First-principles data

We ran r2SCAN-D4//ωB97X-D3(BJ) on the gas-phase dissociative ionization e⁻ + MgHEt → MgEt⁺ + H + 2 e⁻ (remark: not checked against measurements) and found that its 0 K thermochemical limit for the reaction is 9.32 eV.
When H2O adsorbed on a full inhibitor layer of acetylacetone (enol) (bound by Hacac + OH* → C5H7O2* + H2O; 3.3 per nm²) on amorphous HfO2 film surface with an areal OH density of 6.7/nm² (lateral cell area: 1.19 nm²) is calculated with HSE06-D3(BJ)//r2SCAN+rVV10 (remark: r2SCAN+rVV10 missed its lab check on layers' densities and losses; one patch of a glass that a learned potential made), the ΔE_ads for the molecularly adsorbed state (negative = stable) is -0.80 eV.
When antipolar Pbca ZrO2 co-doped with 12.5% Al and 6.25% Ge on the cation sublattice and charge-compensated by 3.12% vacancies on the O sublattice (zero external stress, random alloy modelled by one Zr26Al4Ge2O62 SQS) is calculated with r2SCAN+rVV10 (remark: not checked against measurements), the smallest pseudocubic lattice constant is 4.990 Å, the intermediate pseudocubic lattice constant is 5.066 Å and the longest pseudocubic lattice parameter is 5.207 Å.
We ran rev-vdW-DF2//r2SCAN+rVV10 on the reaction N-H* + AlMe2(OiPr) → N-AlMe2* + iPrOH (first ligand exchange) on β-Si3N4(0001) surface with 6.0 NH2/nm² and 6.0 NH/nm² (periodic cell with a 1.50 nm² cross section) (remark: not checked against measurements) and found that its adsorption energy E_ads of the reactant (negative = exothermic) is -1.64 eV, its reaction energy with reactants and products at infinite separation is 0.24 eV, its reaction energy ΔE at the best site sampled, with reactants and products at infinite separation is -0.08 eV, its pre-desorption reaction energy E_rxn (vs. separated reactants) is -0.89 eV and its ΔE_des (gaseous product) is 1.13 eV.
When Nb5Se4 [#87] (geometry optimized at the r²SCAN level) is calculated with r²SCAN, the average Fermi velocity is 4.11 ×10⁵ m/s.
When the reaction C3H7O* + H* → iPrOH at a full inhibitor layer of isopropanol (bound by iPrOH + OH* → C3H7O* + H2O; 3.6 per nm²) on amorphous Al2O3 film surface with an areal OH density of 7.2/nm² (lateral cell area: 1.11 nm²) is calculated with r2SCAN+rVV10 (remark: this method missed its lab check on layers' densities and losses; one patch of a glass that a learned potential made; the slab has a lower form), the kinetic barrier is 0.80 eV, the reaction energy to the adsorbed products is 0.35 eV, the overall reaction energy to the desorbed, non-interacting products is 1.32 eV and the energy of desorption of the volatile product is 0.97 eV.
We ran ωB97X-D3(BJ) on gaseous Ag(allyl)⁻ (doublet, anion of: (allyl)silver) and found that its ZPVE is 1.843 eV.
When the reaction Hf(OtBu)4 → C16H35HfO4* + H* (by C-H scission; Hf(OtBu)4 = tetrakis(tert-butoxo)hafnium) at a full inhibitor layer of butanal (bound by butanal → C4H7O* + ½ H2; 3.8 per nm²) on bare Ru(0001) surface (cell footprint 1.57 nm², gas pressure set to 10 Pa) is calculated with transition-state theory on r2SCAN+rVV10 (remark: not checked against measurements; assumes that the H is carried off; the inhibitors move aside, over an unknown barrier; with estimated vibrations), the log10(net TOF / s⁻¹) at 150 °C, without competing reactions is -13.0, the log10(net TOF / s⁻¹) at 250 °C, without competing reactions is -11.6 and the log10(net TOF / s⁻¹) at 350 °C, without competing reactions is -10.6.
When a Zn atom (bonded to 4 O at 1.98 to 1.99 Å) in non-crystalline In–Ga–Zn oxide with [In]:[Ga]:[Zn] = 2:3:1 (undefected host, quenched structure no. 2) is calculated with HSE06 on r2SCAN geometries (remark: such values missed their lab check; a learned potential made the glass), the nuclear quadrupole coupling constant C_Q of ⁶⁷Zn is 3.0 MHz.
We ran r²SCAN on interstitial H in a stack of orthorhombic Hf0.5Zr0.5O2 between TiN(111) electrodes (in the electrode, 2.6 Å from interface 1, 6.3×10¹³ cm⁻²) (remark: one site in one model; far spins add noise; not checked against measurements) and found that its E_f at the electrode's EF (H2 molecule reference) is 2.09 eV.
When the H-loss channel forming SiH(SH)⁻ in DEA to gaseous SiH2(SH) is calculated with PBE0-D3(BJ)//ωB97X-D3(BJ) (remark: not checked against measurements), the 0 K thermochemical limit for the reaction is 1.42 eV.
We ran PBEsol with a finer k-mesh on r2SCAN+rVV10 geometries on (0001)-oriented wurtzite Al0.67Sc0.33N between shorted (111)-oriented aluminum electrodes (8 cation planes thick, ordered alloy with zigzag chains of the rarer cation, fcc Al strained to fit the film, abrupt single-domain model, with 1/3 O added for each outermost cation at its top interface, at the bottom electrode) (remark: the same calculation in r2SCAN+rVV10 missed its lab check; an electrode reconstructed; includes any change in the interface's bonding) and found that its change in electron Schottky barrier height on polarization reversal (P away from minus toward the electrode) is -0.08 eV.